Calculated properties

[hybrid DFT (HSE06)] Mg2YNi, film, in (001) orientation,, film thickness ~12 Å, plane indexed on the ordered lattice: calculated energy gap = 0.00 eV
[hybrid DFT (HSE06)] In5GaTeSe5, neutral In vacancy (site 3 of 5) in a sheet, 36-atom cell: calculated widest DOS gap near the Fermi level EF = 1.566 eV, calculated HOMO-LUMO gap = 0.000 eV
[DFT (r2SCAN)] BaLaZrTiN5 (I4/mmm): N(E) within ~0.4 eV of EF = 0.527 states/eV per atom, alloy formation enthalpy from the P4/mmm parent compounds BaLaTi2N5 and BaLaZr2N5 = 2.768 meV/atom
[DFT (PBEsol)] Y2SnTe4 (C2/m), (001)-oriented surface, thickness t = 13.5 Å: ionization energy = 4.93 eV
[rev-vdW-DF2] Cu3AgBr2Cl6 (Cm): ΔHf = -0.57 eV per atom
[DFT (r2SCAN)] CoRhAs2 (P2_1/m), (010)-oriented surface, thickness t = 3.5 Å: E_surf = 0.55 J m-2
[DFT (r2SCAN)] SnGe (R-3m), Al substituting for Sn (next to 4 Ge), 1 in 16: cell length a = 4.302 angstrom, length of lattice vector c = 42.65 angstrom, ⟨d⟩ from the doped site to its 4 NNs = 2.506 angstrom, relative variation of the volume per atom = -1.712 %
[DFT (PBEsol)] ordered HfGa0.5Al1.5 (R-3m), neutral Hf on the Ga site (Hf_Ga), 24-atom supercell, referenced to the pure elements: formation energy E_f = 1.86 eV
[DFT-LDA] CsLi2BiBr6 (R-3): electron band mass = 0.72 m_e
[BLYP] Bi2Te3, neutral missing Te atom (v_Te) (site 3 of 3) in a sheet, calculated in a cell of 30 atoms: ionization energy = 4.52 eV
[hybrid DFT (HSE06)] LaAlGeO5 (C2/c): calculated energy gap = 5.55 eV
[MACE-MPA-0 (machine-learned potential)] WRhPtNi (I-4m2) (remark: without LO-TO splitting): highest Γ-point phonon frequency = 219 cm⁻¹